Relaxed structures from a DFT study of Ge at the Σ5 (210)[001] symmetric tilt grain boundary in fcc Rh

They can include metastable forms and reference structures, such as a clean host or a free molecule. Learned potentials proposed many of the starting structures, and made any amorphous part.

A periodic cell (GeRh149), relaxed in r2SCAN with the first 25 atoms held:
150
Lattice="9.5015 -4.2492 0 0 8.4984 0 0 0 26.248" pbc="T T T"
Rh 6.651 -1.635 1.146
Rh 0.95 2.614 1.146
Rh 4.751 2.614 1.146
Rh 8.551 2.614 1.146
Rh 2.85 6.863 1.146
Rh 8.551 -3.368 1.787
Rh 2.85 0.881 1.787
Rh 6.651 0.881 1.787
Rh 0.95 5.13 1.787
Rh 4.751 5.13 1.787
Rh 8.551 -3.421 24.378
Rh 2.85 0.828 24.378
Rh 6.651 0.828 24.378
Rh 0.95 5.077 24.378
Rh 4.751 5.077 24.378
Rh 6.651 -1.704 25.025
Rh 0.95 2.545 25.025
Rh 4.751 2.545 25.025
Rh 8.551 2.545 25.025
Rh 2.85 6.794 25.025
Rh 0.95 0.021 26.214
Rh 4.751 0.021 26.214
Rh 8.551 0.021 26.214
Rh 2.85 4.27 26.214
Rh 6.651 4.27 26.214
Rh 4.751 -0.816 2.694
Rh 8.552 -0.816 2.694
Rh 2.851 3.431 2.699
Rh 6.651 3.433 2.694
Rh 0.95 7.683 2.694
Rh 6.649 -2.538 3.577
Rh 0.947 1.711 3.578
Rh 4.753 1.711 3.578
Rh 8.552 1.712 3.577
Rh 2.85 5.963 3.578
Rh 2.85 0.032 4.381
Rh 6.652 0.028 4.377
Rh 0.948 4.279 4.378
Rh 4.752 4.279 4.377
Rh 8.549 4.278 4.377
Rh 2.85 2.577 5.238
Rh 4.748 -1.675 5.251
Rh 8.548 -1.674 5.253
Rh 6.653 2.575 5.253
Rh 0.951 6.824 5.252
Rh 0.95 0.882 6.128
Rh 4.751 0.882 6.128
Rh 8.552 0.881 6.124
Rh 2.85 5.129 6.13
Rh 6.65 5.129 6.124
Rh 2.85 -0.805 6.918
Rh 6.653 -0.812 6.911
Rh 0.95 3.438 6.912
Rh 4.75 3.438 6.912
Rh 8.549 3.437 6.911
Rh 8.55 -2.512 7.797
Rh 2.85 1.746 7.814
Rh 6.653 1.738 7.797
Rh 0.952 5.99 7.802
Rh 4.75 5.99 7.801
Rh 0.946 0.038 8.662
Rh 4.754 0.038 8.661
Rh 8.545 0.043 8.666
Rh 2.85 4.283 8.661
Rh 6.657 4.292 8.666
Rh 6.658 -1.65 9.463
Rh 0.946 2.61 9.457
Rh 4.754 2.61 9.457
Rh 8.545 2.599 9.463
Rh 2.85 6.867 9.48
Rh 8.561 -3.379 10.356
Ge 2.851 0.83 10.362
Rh 6.64 0.871 10.356
Rh 0.943 5.128 10.353
Rh 4.757 5.128 10.352
Rh 2.85 3.454 11.245
Rh 4.762 -0.837 11.267
Rh 8.558 -0.836 11.259
Rh 6.644 3.413 11.259
Rh 0.939 7.662 11.266
Rh 6.663 -2.555 11.903
Rh 1.008 1.678 11.874
Rh 4.693 1.679 11.875
Rh 8.539 1.694 11.903
Rh 2.851 5.958 11.911
Rh 2.851 -0.047 13.133
Rh 6.656 -0.004 13.089
Rh 0.953 4.221 13.088
Rh 4.75 4.221 13.088
Rh 8.548 4.244 13.088
Rh 6.648 -2.602 14.272
Rh 0.951 1.643 14.263
Rh 4.747 1.642 14.263
Rh 8.553 1.647 14.272
Rh 2.85 5.882 14.279
Rh 4.759 -0.88 14.909
Rh 8.556 -0.879 14.905
Rh 2.851 3.366 14.908
Rh 6.647 3.371 14.905
Rh 0.943 7.619 14.909
Rh 8.553 -3.428 15.813
Rh 2.85 0.816 15.81
Rh 6.649 0.821 15.813
Rh 0.948 5.069 15.817
Rh 4.752 5.069 15.817
Rh 6.654 -1.706 16.705
Rh 0.949 2.544 16.702
Rh 4.752 2.544 16.702
Rh 8.548 2.543 16.705
Rh 2.85 6.793 16.705
Rh 0.951 -0.022 17.5
Rh 4.75 -0.022 17.5
Rh 8.551 -0.023 17.5
Rh 2.85 4.226 17.5
Rh 6.652 4.226 17.5
Rh 8.552 -2.569 18.371
Rh 2.85 1.68 18.369
Rh 6.65 1.68 18.371
Rh 0.949 5.93 18.371
Rh 4.751 5.93 18.371
Rh 0.951 3.376 19.25
Rh 4.75 3.376 19.25
Rh 2.85 -0.873 19.252
Rh 6.651 -0.873 19.253
Rh 8.551 3.376 19.253
Rh 0.95 0.815 20.036
Rh 4.751 0.815 20.036
Rh 8.552 0.815 20.036
Rh 2.851 5.064 20.036
Rh 6.651 5.064 20.036
Rh 4.751 -1.736 20.92
Rh 8.552 -1.737 20.92
Rh 2.851 2.512 20.92
Rh 6.651 2.512 20.92
Rh 0.951 6.762 20.92
Rh 2.85 -0.034 21.79
Rh 6.651 -0.034 21.79
Rh 0.95 4.215 21.788
Rh 4.75 4.215 21.788
Rh 8.551 4.215 21.789
Rh 6.652 -2.599 22.584
Rh 0.95 1.649 22.584
Rh 4.751 1.65 22.584
Rh 8.552 1.65 22.584
Rh 2.851 5.899 22.584
Rh 4.751 -0.873 23.475
Rh 8.552 -0.873 23.473
Rh 2.851 3.376 23.474
Rh 6.651 3.376 23.474
Rh 0.951 7.625 23.474

A periodic cell (GeRh149), relaxed in r2SCAN with the first 25 atoms held:
150
Lattice="9.5015 -4.2492 0 0 8.4984 0 0 0 26.248" pbc="T T T"
Rh 6.651 -1.635 1.146
Rh 0.95 2.614 1.146
Rh 4.751 2.614 1.146
Rh 8.551 2.614 1.146
Rh 2.85 6.863 1.146
Rh 8.551 -3.368 1.787
Rh 2.85 0.881 1.787
Rh 6.651 0.881 1.787
Rh 0.95 5.13 1.787
Rh 4.751 5.13 1.787
Rh 8.551 -3.421 24.378
Rh 2.85 0.828 24.378
Rh 6.651 0.828 24.378
Rh 0.95 5.077 24.378
Rh 4.751 5.077 24.378
Rh 6.651 -1.704 25.025
Rh 0.95 2.545 25.025
Rh 4.751 2.545 25.025
Rh 8.551 2.545 25.025
Rh 2.85 6.794 25.025
Rh 0.95 0.021 26.214
Rh 4.751 0.021 26.214
Rh 8.551 0.021 26.214
Rh 2.85 4.27 26.214
Rh 6.651 4.27 26.214
Rh 4.751 -0.819 2.693
Rh 8.551 -0.819 2.694
Rh 2.851 3.43 2.693
Rh 6.651 3.43 2.694
Rh 0.95 7.679 2.693
Rh 6.651 -2.542 3.578
Rh 0.95 1.707 3.578
Rh 4.751 1.708 3.578
Rh 8.551 1.708 3.578
Rh 2.85 5.956 3.579
Rh 2.85 0.023 4.377
Rh 6.65 0.023 4.378
Rh 0.95 4.272 4.379
Rh 4.75 4.272 4.379
Rh 8.551 4.272 4.378
Rh 4.75 -1.682 5.248
Rh 8.551 -1.682 5.247
Rh 2.85 2.567 5.247
Rh 6.65 2.567 5.248
Rh 0.95 6.816 5.247
Rh 0.95 0.871 6.127
Rh 4.751 0.871 6.127
Rh 8.552 0.871 6.127
Rh 2.851 5.12 6.127
Rh 6.651 5.12 6.127
Rh 2.85 -0.818 6.913
Rh 6.651 -0.819 6.912
Rh 0.951 3.43 6.915
Rh 4.749 3.43 6.916
Rh 8.551 3.43 6.912
Rh 8.552 -2.518 7.796
Rh 2.851 1.732 7.799
Rh 6.651 1.732 7.796
Rh 0.95 5.982 7.795
Rh 4.752 5.981 7.796
Rh 0.951 0.029 8.665
Rh 4.75 0.029 8.665
Rh 8.55 0.027 8.665
Rh 2.85 4.277 8.666
Rh 6.653 4.277 8.665
Rh 6.655 -1.656 9.459
Rh 0.949 2.594 9.463
Rh 4.752 2.594 9.463
Rh 8.548 2.593 9.458
Rh 2.85 6.843 9.458
Rh 0.947 5.116 10.348
Rh 4.753 5.116 10.348
Rh 8.553 -3.382 10.354
Rh 2.85 0.862 10.356
Rh 6.649 0.867 10.354
Rh 4.759 -0.837 11.253
Rh 8.556 -0.834 11.261
Rh 2.85 3.409 11.258
Rh 6.646 3.415 11.26
Rh 0.941 7.662 11.254
Rh 6.649 -2.547 11.899
Rh 0.953 1.692 11.907
Rh 4.747 1.692 11.907
Rh 8.553 1.703 11.898
Rh 2.85 5.933 11.888
Rh 2.851 -0.049 13.038
Rh 6.653 -0.003 13.087
Rh 0.952 4.225 13.089
Rh 4.751 4.224 13.089
Rh 8.551 4.245 13.086
Rh 6.661 -2.608 14.268
Rh 1.008 1.629 14.296
Rh 4.691 1.629 14.295
Rh 8.54 1.641 14.268
Rh 2.85 5.907 14.259
Rh 4.761 -0.879 14.898
Rh 8.557 -0.879 14.905
Rh 2.85 3.409 14.916
Rh 6.647 3.37 14.905
Rh 0.941 7.62 14.899
Rh 8.562 -3.424 15.809
Ge 2.85 0.78 15.81
Rh 6.639 0.825 15.809
Rh 0.944 5.082 15.813
Rh 4.756 5.081 15.813
Rh 6.658 -1.701 16.701
Rh 8.545 2.549 16.7
Rh 0.946 2.56 16.707
Rh 4.754 2.56 16.707
Rh 2.851 6.818 16.684
Rh 0.945 -0.014 17.505
Rh 4.755 -0.014 17.504
Rh 8.545 -0.007 17.499
Rh 2.85 4.232 17.505
Rh 6.657 4.242 17.499
Rh 8.55 -2.563 18.37
Rh 2.85 1.694 18.352
Rh 6.652 1.686 18.369
Rh 0.951 5.938 18.365
Rh 4.75 5.938 18.365
Rh 2.85 -0.86 19.247
Rh 6.654 -0.867 19.254
Rh 0.95 3.385 19.253
Rh 4.75 3.384 19.253
Rh 8.548 3.383 19.254
Rh 0.95 0.826 20.035
Rh 4.751 0.826 20.035
Rh 8.552 0.824 20.039
Rh 2.851 5.072 20.033
Rh 6.651 5.073 20.039
Rh 4.75 -1.729 20.916
Rh 8.549 -1.729 20.915
Rh 2.851 2.523 20.928
Rh 6.654 2.521 20.914
Rh 0.952 6.77 20.916
Rh 2.85 -0.025 21.786
Rh 6.652 -0.029 21.791
Rh 0.948 4.222 21.79
Rh 4.752 4.222 21.79
Rh 8.55 4.221 21.79
Rh 6.65 -2.595 22.585
Rh 0.947 1.653 22.585
Rh 4.754 1.653 22.584
Rh 8.553 1.654 22.585
Rh 2.851 5.906 22.584
Rh 4.751 -0.869 23.474
Rh 8.552 -0.871 23.474
Rh 2.851 3.376 23.468
Rh 6.651 3.379 23.473
Rh 0.95 7.628 23.473

A periodic cell (GeRh149), relaxed in r2SCAN with the first 25 atoms held:
150
Lattice="9.5015 -4.2492 0 0 8.4984 0 0 0 26.248" pbc="T T T"
Rh 6.651 -1.635 1.146
Rh 0.95 2.614 1.146
Rh 4.751 2.614 1.146
Rh 8.551 2.614 1.146
Rh 2.85 6.863 1.146
Rh 8.551 -3.368 1.787
Rh 2.85 0.881 1.787
Rh 6.651 0.881 1.787
Rh 0.95 5.13 1.787
Rh 4.751 5.13 1.787
Rh 8.551 -3.421 24.378
Rh 2.85 0.828 24.378
Rh 6.651 0.828 24.378
Rh 0.95 5.077 24.378
Rh 4.751 5.077 24.378
Rh 6.651 -1.704 25.025
Rh 0.95 2.545 25.025
Rh 4.751 2.545 25.025
Rh 8.551 2.545 25.025
Rh 2.85 6.794 25.025
Rh 0.95 0.021 26.214
Rh 4.751 0.021 26.214
Rh 8.551 0.021 26.214
Rh 2.85 4.27 26.214
Rh 6.651 4.27 26.214
Rh 4.751 -0.817 2.692
Rh 8.551 -0.817 2.693
Rh 2.85 3.432 2.693
Rh 6.651 3.432 2.693
Rh 0.95 7.68 2.695
Rh 6.65 -2.538 3.577
Rh 0.95 1.71 3.578
Rh 4.75 1.71 3.577
Rh 8.551 1.71 3.579
Rh 2.85 5.96 3.578
Rh 2.849 0.027 4.377
Rh 6.65 0.027 4.377
Rh 0.949 4.275 4.376
Rh 4.75 4.276 4.377
Rh 8.551 4.276 4.377
Rh 4.751 -1.678 5.247
Rh 8.551 -1.677 5.247
Rh 2.85 2.573 5.247
Rh 6.649 2.571 5.247
Rh 0.95 6.82 5.253
Rh 0.95 0.88 6.126
Rh 4.75 0.878 6.124
Rh 8.55 0.879 6.126
Rh 2.852 5.128 6.126
Rh 6.651 5.128 6.124
Rh 2.852 -0.81 6.909
Rh 6.651 -0.81 6.912
Rh 0.95 3.441 6.913
Rh 4.75 3.439 6.912
Rh 8.549 3.44 6.91
Rh 8.553 -2.507 7.797
Rh 2.849 1.742 7.796
Rh 6.649 1.74 7.8
Rh 0.95 5.991 7.792
Rh 4.751 5.989 7.799
Rh 0.949 0.037 8.663
Rh 4.749 0.037 8.657
Rh 8.551 0.039 8.666
Rh 2.85 4.288 8.666
Rh 6.652 4.287 8.657
Rh 6.65 -1.647 9.456
Rh 0.949 2.609 9.465
Rh 4.75 2.601 9.457
Rh 8.55 2.604 9.456
Rh 2.85 6.853 9.456
Rh 8.549 -3.372 10.35
Rh 2.852 0.877 10.349
Rh 6.651 0.867 10.347
Rh 4.749 5.117 10.347
Rh 0.949 5.143 10.366
Rh 4.756 -0.824 11.246
Rh 6.644 3.426 11.246
Rh 0.95 7.66 11.248
Rh 8.561 -0.826 11.271
Rh 2.84 3.423 11.269
Rh 6.645 -2.546 11.899
Rh 0.949 1.687 11.898
Rh 4.756 1.703 11.899
Rh 8.534 1.722 11.905
Rh 2.865 5.971 11.905
Rh 2.862 0.001 13.089
Rh 6.631 -0.005 13.088
Ge 0.951 4.097 13.094
Rh 4.772 4.244 13.089
Rh 8.541 4.252 13.09
Rh 6.647 -2.606 14.273
Rh 0.951 1.622 14.276
Rh 4.755 1.643 14.273
Rh 8.543 1.66 14.261
Rh 2.86 5.909 14.261
Rh 4.758 -0.874 14.918
Rh 8.563 -0.877 14.894
Rh 2.84 3.371 14.894
Rh 6.646 3.375 14.918
Rh 0.952 7.611 14.92
Rh 8.55 -3.425 15.818
Rh 2.853 0.824 15.819
Rh 6.654 0.814 15.817
Rh 0.95 5.092 15.808
Rh 4.749 5.064 15.817
Rh 6.65 -1.705 16.709
Rh 4.752 2.544 16.709
Rh 8.55 2.547 16.706
Rh 0.95 2.551 16.7
Rh 2.852 6.796 16.706
Rh 0.951 -0.021 17.504
Rh 4.751 -0.02 17.509
Rh 8.551 -0.02 17.5
Rh 2.852 4.23 17.5
Rh 6.653 4.229 17.508
Rh 8.553 -2.564 18.371
Rh 2.849 1.685 18.371
Rh 6.65 1.683 18.367
Rh 0.95 5.934 18.375
Rh 4.752 5.932 18.367
Rh 2.854 -0.869 19.255
Rh 6.652 -0.87 19.253
Rh 0.951 3.381 19.251
Rh 4.75 3.379 19.253
Rh 8.549 3.381 19.255
Rh 0.951 0.82 20.037
Rh 4.751 0.818 20.04
Rh 8.55 0.818 20.037
Rh 2.853 5.067 20.037
Rh 6.652 5.067 20.04
Rh 4.752 -1.735 20.921
Rh 8.552 -1.734 20.921
Rh 2.851 2.515 20.921
Rh 6.651 2.514 20.921
Rh 0.951 6.762 20.914
Rh 2.85 -0.033 21.79
Rh 6.651 -0.032 21.79
Rh 0.95 4.216 21.791
Rh 4.751 4.217 21.79
Rh 8.552 4.217 21.79
Rh 6.651 -2.598 22.586
Rh 0.951 1.651 22.585
Rh 4.752 1.651 22.586
Rh 8.552 1.651 22.584
Rh 2.851 5.9 22.584
Rh 4.751 -0.873 23.475
Rh 8.552 -0.872 23.475
Rh 2.851 3.377 23.475
Rh 6.652 3.376 23.474
Rh 0.951 7.626 23.472

A slab (GeRh150, net moment 6.2 μB), relaxed in r2SCAN with the first 25 atoms held:
151
Lattice="9.5015 -4.2492 0 0 8.4984 0 0 0 37.74" pbc="T T F"
Rh 8.548 -3.457 17.471
Rh 2.847 0.792 17.471
Rh 6.647 0.792 17.471
Rh 0.946 5.041 17.471
Rh 4.747 5.041 17.471
Rh 6.647 -1.758 18.122
Rh 0.947 2.491 18.122
Rh 4.747 2.491 18.122
Rh 8.548 2.491 18.122
Rh 2.847 6.74 18.122
Rh 0.947 0.028 19.313
Rh 4.747 0.028 19.313
Rh 8.548 0.028 19.313
Rh 2.847 4.278 19.313
Rh 6.647 4.278 19.313
Rh 6.647 -1.56 20.485
Rh 0.947 2.688 20.485
Rh 4.747 2.688 20.485
Rh 8.548 2.688 20.485
Rh 2.847 6.938 20.485
Rh 8.548 -3.306 21.118
Rh 2.847 0.943 21.118
Rh 6.647 0.943 21.118
Rh 0.946 5.192 21.118
Rh 4.747 5.192 21.118
Rh 2.845 -0.076 6.494
Rh 6.646 -0.076 6.494
Rh 0.945 4.174 6.494
Rh 4.746 4.174 6.494
Rh 8.546 4.173 6.494
Rh 6.646 -2.635 7.256
Rh 0.945 1.614 7.256
Rh 4.746 1.614 7.256
Rh 8.546 1.614 7.256
Rh 2.845 5.863 7.256
Rh 4.745 -0.954 8.012
Rh 8.545 -0.954 8.012
Rh 2.844 3.295 8.012
Rh 6.645 3.295 8.012
Rh 0.944 7.544 8.012
Rh 8.546 -3.464 8.923
Rh 2.845 0.785 8.923
Rh 6.646 0.785 8.923
Rh 0.945 5.034 8.923
Rh 4.745 5.034 8.923
Rh 6.646 -1.754 9.776
Rh 0.945 2.495 9.776
Rh 4.745 2.495 9.776
Rh 8.546 2.495 9.776
Rh 2.845 6.744 9.776
Rh 0.945 -0.071 10.595
Rh 4.746 -0.071 10.595
Rh 8.547 -0.071 10.595
Rh 2.846 4.179 10.595
Rh 6.646 4.179 10.595
Rh 8.546 -2.624 11.459
Rh 2.846 1.626 11.459
Rh 6.646 1.626 11.459
Rh 0.945 5.875 11.459
Rh 4.746 5.875 11.459
Rh 2.846 -0.931 12.316
Rh 6.647 -0.931 12.316
Rh 0.946 3.318 12.316
Rh 4.747 3.318 12.316
Rh 8.547 3.318 12.316
Rh 0.946 0.76 13.127
Rh 4.746 0.76 13.127
Rh 8.547 0.761 13.127
Rh 2.846 5.01 13.127
Rh 6.647 5.01 13.127
Rh 4.747 -1.781 14.018
Rh 8.547 -1.781 14.017
Rh 2.846 2.468 14.018
Rh 6.647 2.468 14.017
Rh 0.946 6.717 14.018
Rh 2.847 -0.083 14.872
Rh 6.648 -0.083 14.872
Rh 0.947 4.167 14.872
Rh 4.748 4.167 14.872
Rh 8.548 4.167 14.872
Rh 6.647 -2.648 15.671
Rh 0.946 1.601 15.671
Rh 4.747 1.601 15.671
Rh 8.547 1.601 15.671
Rh 2.846 5.85 15.67
Rh 4.747 -0.913 16.567
Rh 8.548 -0.913 16.567
Rh 2.847 3.337 16.567
Rh 6.648 3.337 16.567
Rh 0.947 7.586 16.567
Rh 4.748 -0.757 22.038
Rh 8.549 -0.756 22.036
Rh 2.847 3.495 22.034
Rh 6.647 3.494 22.036
Rh 0.946 7.741 22.038
Rh 6.649 -2.474 22.912
Rh 0.946 1.775 22.908
Rh 4.748 1.775 22.908
Rh 8.546 1.775 22.911
Rh 2.847 6.027 22.909
Rh 2.847 0.089 23.713
Rh 6.65 0.089 23.712
Rh 0.949 4.341 23.715
Rh 4.746 4.341 23.714
Rh 8.546 4.338 23.712
Rh 4.749 -1.617 24.597
Rh 8.549 -1.617 24.594
Rh 2.846 2.637 24.583
Rh 6.645 2.632 24.594
Rh 0.943 6.882 24.597
Rh 0.945 0.936 25.447
Rh 4.749 0.936 25.447
Rh 8.543 0.938 25.458
Rh 2.847 5.189 25.455
Rh 6.652 5.187 25.458
Rh 2.846 -0.754 26.274
Rh 6.652 -0.755 26.275
Rh 0.946 3.505 26.267
Rh 4.746 3.504 26.267
Rh 8.541 3.494 26.274
Rh 8.558 -2.447 27.144
Rh 2.846 1.815 27.101
Rh 6.636 1.802 27.144
Rh 0.943 6.054 27.147
Rh 4.748 6.054 27.147
Rh 0.944 0.109 27.972
Rh 4.747 0.109 27.971
Rh 8.548 0.114 27.985
Rh 2.845 4.36 27.987
Rh 6.644 4.364 27.985
Rh 6.659 -1.599 28.812
Rh 0.946 2.659 28.822
Rh 4.746 2.659 28.821
Rh 8.534 2.651 28.811
Rh 2.845 6.894 28.813
Rh 2.845 0.962 29.633
Rh 8.565 -3.326 29.738
Rh 6.627 0.924 29.739
Rh 0.946 5.176 29.744
Rh 4.743 5.176 29.744
Rh 4.772 -0.775 30.508
Rh 8.548 -0.765 30.494
Rh 2.846 3.511 30.485
Rh 6.644 3.485 30.494
Rh 0.918 7.724 30.509
Rh 6.667 -2.473 31.251
Rh 0.987 1.769 31.292
Rh 4.703 1.768 31.292
Rh 8.525 1.776 31.251
Rh 2.845 6.071 31.299
Ge 2.846 0.054 31.96

A slab (GeRh149, net moment 6.4 μB), relaxed in r2SCAN with the first 25 atoms held:
150
Lattice="9.5015 -4.2492 0 0 8.4984 0 0 0 37.74" pbc="T T F"
Rh 8.548 -3.457 17.471
Rh 2.847 0.792 17.471
Rh 6.647 0.792 17.471
Rh 0.946 5.041 17.471
Rh 4.747 5.041 17.471
Rh 6.647 -1.758 18.122
Rh 0.947 2.491 18.122
Rh 4.747 2.491 18.122
Rh 8.548 2.491 18.122
Rh 2.847 6.74 18.122
Rh 0.947 0.028 19.313
Rh 4.747 0.028 19.313
Rh 8.548 0.028 19.313
Rh 2.847 4.278 19.313
Rh 6.647 4.278 19.313
Rh 6.647 -1.56 20.485
Rh 0.947 2.688 20.485
Rh 4.747 2.688 20.485
Rh 8.548 2.688 20.485
Rh 2.847 6.938 20.485
Rh 8.548 -3.306 21.118
Rh 2.847 0.943 21.118
Rh 6.647 0.943 21.118
Rh 0.946 5.192 21.118
Rh 4.747 5.192 21.118
Ge 2.845 2.43 5.783
Rh 2.845 -0.048 6.441
Rh 0.987 4.149 6.447
Rh 4.702 4.148 6.447
Rh 6.667 -0.092 6.49
Rh 8.524 4.158 6.49
Rh 0.918 1.603 7.236
Rh 4.771 1.603 7.236
Rh 6.643 -2.637 7.251
Rh 8.549 1.612 7.252
Rh 2.845 5.888 7.261
Rh 4.743 -0.945 7.994
Rh 8.564 -0.949 8
Rh 6.626 3.301 8
Rh 0.946 7.553 7.994
Rh 2.844 3.342 8.108
Rh 8.532 -3.47 8.927
Rh 2.845 0.774 8.922
Rh 6.659 0.779 8.926
Rh 0.945 5.037 8.915
Rh 4.746 5.037 8.916
Rh 6.643 -1.753 9.768
Rh 0.944 2.491 9.781
Rh 4.746 2.491 9.781
Rh 8.548 2.497 9.769
Rh 2.845 6.741 9.766
Rh 0.943 -0.068 10.589
Rh 4.748 -0.068 10.589
Rh 8.558 -0.07 10.593
Rh 2.846 4.191 10.636
Rh 6.635 4.179 10.593
Rh 8.541 -2.626 11.455
Rh 2.846 1.623 11.456
Rh 6.651 1.623 11.454
Rh 0.946 5.882 11.462
Rh 4.745 5.882 11.462
Rh 2.846 -0.928 12.315
Rh 6.65 -0.93 12.313
Rh 0.945 3.319 12.324
Rh 4.748 3.319 12.323
Rh 8.543 3.319 12.313
Rh 0.943 0.762 13.124
Rh 4.749 0.762 13.124
Rh 8.549 0.761 13.128
Rh 2.846 5.015 13.139
Rh 6.644 5.01 13.127
Rh 4.746 -1.779 14.015
Rh 8.545 -1.782 14.018
Rh 2.846 2.467 14.018
Rh 6.649 2.467 14.018
Rh 0.947 6.72 14.015
Rh 2.847 -0.079 14.874
Rh 6.649 -0.082 14.87
Rh 0.947 4.167 14.874
Rh 4.748 4.167 14.874
Rh 8.546 4.167 14.87
Rh 6.646 -2.647 15.671
Rh 0.945 1.601 15.67
Rh 4.748 1.601 15.67
Rh 8.549 1.602 15.671
Rh 2.846 5.852 15.673
Rh 4.747 -0.913 16.565
Rh 8.547 -0.913 16.568
Rh 2.847 3.337 16.569
Rh 6.648 3.337 16.568
Rh 0.947 7.586 16.565
Rh 4.747 -0.756 22.036
Rh 8.548 -0.756 22.037
Rh 2.847 3.494 22.038
Rh 6.648 3.494 22.036
Rh 0.947 7.74 22.038
Rh 6.648 -2.473 22.909
Rh 0.946 1.774 22.905
Rh 4.747 1.777 22.909
Rh 8.548 1.775 22.908
Rh 2.847 6.024 22.908
Rh 2.847 0.091 23.711
Rh 6.648 0.089 23.711
Rh 0.947 4.334 23.728
Rh 4.747 4.339 23.711
Rh 8.548 4.34 23.711
Rh 4.746 -1.617 24.59
Rh 8.543 -1.619 24.599
Rh 2.85 2.631 24.599
Rh 6.649 2.632 24.59
Rh 0.946 6.883 24.592
Rh 4.744 0.94 25.448
Rh 6.65 5.189 25.448
Rh 0.947 0.942 25.452
Rh 8.543 0.934 25.456
Rh 2.851 5.184 25.457
Rh 2.843 -0.75 26.267
Rh 6.639 -0.748 26.278
Rh 0.946 3.499 26.264
Rh 4.754 3.502 26.278
Rh 8.55 3.499 26.267
Rh 6.648 1.806 27.132
Rh 0.946 6.052 27.132
Rh 4.745 6.055 27.131
Rh 8.554 -2.445 27.151
Rh 2.839 1.804 27.15
Rh 0.946 0.125 27.983
Rh 4.742 0.113 27.969
Rh 8.551 0.105 27.976
Rh 2.841 4.355 27.976
Rh 6.65 4.363 27.969
Rh 6.634 -1.604 28.808
Rh 4.758 2.646 28.807
Rh 8.549 2.66 28.806
Rh 2.844 6.909 28.806
Rh 0.946 2.651 28.861
Rh 8.584 -3.312 29.725
Rh 2.808 0.937 29.725
Rh 6.642 0.919 29.71
Rh 0.944 5.147 29.723
Rh 4.749 5.167 29.71
Rh 0.946 7.7 30.441
Rh 4.736 -0.758 30.486
Rh 8.514 -0.758 30.458
Rh 2.879 3.492 30.459
Rh 6.657 3.491 30.486
Rh 6.65 -2.469 31.222
Rh 4.743 1.781 31.222
Rh 8.537 1.794 31.235
Rh 2.857 6.043 31.234
